Computed values

HSE06 on r2SCAN geometries predicts that an O atom (bonded to 1 In, 1 Ga and 2 Zn; to 1 In, 1 Ga and 1 Zn without the defect; 3.32 Å from the defect) at interstitial H (charge -1; as a hydroxyl; nearest metals Zn at 2.4 Å, Ga at 2.4 Å, Ga at 2.5 Å, Ga at 2.6 Å and In at 2.7 Å) in low-density amorphous InGaZnO4 (5.53 g/cm³) (remark: such values missed their lab check; a learned potential made the glass; metals trap two of the electrons, and in HSE06 such forms are almost never as stable as charge +1; includes a lasting rearrangement of the glass) has a quadrupole coupling C_Q of ¹⁷O of -2.70 MHz.